Calculations on BaSrRu₂O₈ (R3̄) with r2SCAN (remark: has imaginary modes) yield a most imaginary phonon frequency of -34 cm-1 and a highest phonon frequency of 851 cm-1. With r2SCAN, we obtain for clinoenstatite (MgSiO₃) (P2₁/c) a rms displacement at 298 K (Mg, a) of 0.074 Å, a rms displacement at 298 K (Mg, b) of 0.075 Å, a rms displacement at 298 K (Mg, c) of 0.069 Å, a rms displacement at 298 K (Si, a) of 0.056 Å, a rms displacement at 298 K (Si, b) of 0.062 Å and a rms displacement at 298 K (Si, c) of 0.058 Å. Calculations on Ta5W3 (P4/mmm) with r2SCAN yield a vibrational free energy (50 K) of 26 meV/atom, a vibrational free energy (100 K) of 22 meV/atom, a vibrational free energy (200 K) of 1 meV/atom, a vibrational free energy (298 K) of -31 meV/atom, a vibrational free energy (600 K) of -173 meV/atom and a vibrational free energy (1000 K) of -421 meV/atom. With r2SCAN, we obtain for SrWN₃ (P1) a computed band gap of 1.34 eV. With r2SCAN, we obtain for Y5Si4 (Pnma) a rms displacement at 298 K (Y, a) of 0.084 Å, a rms displacement at 298 K (Y, b) of 0.082 Å, a rms displacement at 298 K (Y, c) of 0.082 Å, a rms displacement at 298 K (Si, a) of 0.087 Å, a rms displacement at 298 K (Si, b) of 0.087 Å and a rms displacement at 298 K (Si, c) of 0.086 Å. Calculations on Ag₂Al₂TeS₃ (C2) with r2SCAN (remark: without LO-TO splitting) yield a highest zone-center phonon frequency of 431 cm⁻¹. With HSE06+SOC, we obtain for electrons in SrBAsO₅ (P3₁21) a Seebeck coefficient at 600 K (doping 1e+18 per cm³) of -497 μV/K, a Seebeck coefficient at 600 K (doping 1e+19 per cm³) of -302 μV/K and a Seebeck coefficient at 600 K (doping 1e+20 per cm³) of -127 μV/K. Calculations on Cu₆AlGe (Pmm2) with r2SCAN yield a resistivity at 300 K of 6.4 μΩ cm.